DFT results

At the r2SCAN on HSE06 geometries level, Zr on Hf's site next to Zr on Hf's site in HfO2 (space group Pca21) (charge -1, spin 1/2, about C1 symmetry, nucleus: Hf with 7 O at 2.05 to 2.21 Å, 3.4 Å from the atom with the most spin) (remark: hardly checked against measurements for such a metal; the electron may be partly the host's own; the isotropic part lacks core polarization) shows a ¹⁷⁷Hf Fermi contact hyperfine interaction of -7.65 MHz and a ¹⁷⁷Hf anisotropic hyperfine parameter b (A∥ = a + 2b) of 0.72 MHz.